DFT results

Crystal & Space group & Case & Method & Remark & Result \\
\hline
La3Mo2WN6 & C2/m & - & PBEsol & doubtful: it relaxed to a cell whose proportions differ from the given one's by over 8% & bulk modulus B 198 GPa \\
MgSn7O8 & Amm2 & 2D sheet, 2-layer slab & rMS-RPBEl & doubtful & IP 4.3 eV \\
Ag3Pt2Cu3 & C2/m & - & r²SCAN & - & mean Pt–neighbor distance (12 nearest neighbors) 2.755 angstrom; mean Ag–neighbor distance (12 nearest neighbors) 2.755 angstrom \\
(010) M'-type GdTaO4 surface & - & 10.9 Å thick film & PBEsol+SOC & - & net magnetic moment μ 1.2 Bohr magnetons per atom \\